Computed values

- Nb6GeSb (space group Pm-3), 1 + 1 superlattice: GGA-PBEsol mean atomic volume 17.3 Å3/atom
- GaAlPdLa (space group No. 12), m/n superlattice, m = 2, n = 2: PET-MAD-S 1.6 (machine-learned potential) bulk modulus B 72 GPa